First-principles data

1. TiO2 (space group Pbca): HSE06 theoretical band gap 3.71 eV [experiment: TiO2 (phase not stated): band gap 3.2 eV (bulk)]